DFT results

Compound & Symmetry & System & Functional & Remark & Result \\
\hline
Al$_4$PAs$_2$Sb & #160 & - & HISS+SOC & - & volume 23.5 A^3/atom \\
PdF$_3$ & #167 & shear strain of +5.4% between the [1$\bar{1}$00] and [11$\bar{2}$0] directions & HSE06 & - & density of electronic states g(E) within roughly 0.2 eV on either side of the Fermi level 0.334 states/eV per atom \\
Sn$_2$Ge$_9$Pb & #156 & - & GFN1-xTB (tight binding) & without LO-TO splitting & ω$_{max}$(Γ) 273 1/cm \\
BaBiO$_3$ & #146 & - & MACE-MPA-0 (machine-learned potential) & - & minimum optical phonon frequency ω$_{min}$ at the Γ point (imaginary modes negative) 84.37 1/cm \\